When a vacant phosphorus site in hexagonal lithium phosphide in P6$_{3}$/mmc is calculated with hybrid DFT (HSE06) (remark: further charges may be stable), the (+1/+2) double donor level above the valence band is 0.35 eV, the (+1/+2) double donor level below the conduction band is 0.95 eV, the (0/+1) donor level above the valence band is 1.27 eV and the (0/+1) donor level below the conduction band is 0.04 eV.

When a configurationally random alloy of Sr$_{2}$V$_{0.5}$Mn$_{0.5}$O$_{4}$ in I4/mmm is calculated with r2SCAN+U, the ΔH$_{mix}$ is -7.1 meV per atom, the regular-solution coefficient of the mixing energy is -0.198 eV per shared site, the net spin magnetic moment per atom is 0.00 μB per atom, the density is 5.25 g/cm³ and the excess volume over the linear Vegard interpolation between end members is 0.9 %.

We ran r2SCAN+rVV10 on Sc$_{6}$Bi$_{5}$Te(131) in C2/m (terminated by Sc$_{6}$Bi$_{5}$Te over Sc$_{6}$Bi$_{5}$Te) and found that its vertical relaxation of surface scandium (negative towards the centre of the slab) is -0.21 Å, its vertical relaxation of surface bismuth (negative towards the centre of the slab) is 0.21 Å and its vertical relaxation of surface tellurium (negative towards the centre of the slab) is 0.10 Å.

We ran r2SCAN with HSE06 band edges on F on S's site in TbHo3S6 in P21/m (site 2e at 0.81 0.25 0.25, in the growth that favours it most) and found that its defect formation energy at the valence band maximum (q = +1) is -1.20 eV and its defect formation energy at the valence band maximum (q = 0) is 0.66 eV.

We ran r2SCAN with HSE06 band edges on a copper-on-zinc substitution in zinc-blende ZnS (in the growth that favours it most) (remark: further charges may be stable) and found that its defect formation energy at the valence band maximum (q = 0) is 0.26 eV and its defect formation energy at the valence band maximum (q = -1) is 1.76 eV.

We ran r2SCAN+rVV10 with HSE06 band edges on an oxygen-on-arsenic substitution in Ca$_{3}$AsCl$_{3}$ in Pm$\bar{3}$m (in the growth that favours it most) and found that its defect formation energy at the valence band maximum (q = +1) is -0.11 eV.

We ran DFT (r2SCAN) on TiNb$_{4}$S$_{8}$ in P6$_{3}$/mmc and found that its ΔE$_{f}$ is -1.43 eV per atom.

We ran DFT (r2SCAN) on Sc$_{4}$RuCu$_{2}$Ga(0001) in R$\bar{3}$m (terminated by Cu over Sc) and found that its workfunction is 3.65 eV.